Calculated properties

Within DFT-HSE06, a pair made of a lithium dopant on an aluminum site and a scandium dopant on an aluminum site in wurtzite AlN (P6_3mc) (charge +1, spin 3/2, about Cs symmetry, nucleus: Sc with 4 N at 2.03 to 2.08 Å, part of the defect, 3.02 Å from the atom with the most spin) (remark: not checked against measurements) is found to have a quadrupole coupling eQVzz/h of ⁴⁵Sc of -10.7 MHz and a field-gradient asymmetry η of 0.28.